PBE predicts that the (11-20) surface of AlVC2 in R3m (8.1 Å film) has an electron affinity χ of 3.9 eV.

PBEsol gives a 2D sheet of molybdenum ditelluride an electron affinity χ of 3.9 eV.

PBE0@PBE gives a 2D sheet of ordered ZrS0.5Se1.5 in Cm (1-layer) an electron affinity χ of 4.4 eV.

r2SCAN+rVV10 predicts that a 2D sheet of r-boron nitride (1-layer) has an electron affinity χ of 0.9 eV. In experiments on BN (cubic, F-43m), the electron affinity is -0.3 eV.

PBE gives a (100) film of ZrO2 (about 10 Å thick, with S for the outermost O) an electron affinity χ of 5.2 eV.

PBE predicts that a (11-20)-oriented surface of ordered CdSe0.25Te0.75 in R3m (4.6-Å-thick slab) has an electron affinity χ of 3.6 eV.

r2SCAN predicts that a (0 1 0)-oriented surface of In2GaAs3 in Cc (6.3-Å-thick slab) has an electron affinity χ of 4.7 eV.

r2SCAN gives a (1 0 0)-oriented surface of bismite (bismuth(III) oxide) (10.8-Å-thick slab) an electron affinity χ of 1.8 eV.